According to TPSS, L11 PtPd has an electronic DOS in a window of about ±0.2 eV centered on the Fermi energy of 1.902 states/eV per atom and a ⟨v_F⟩ of 3.444 10⁵ m/s.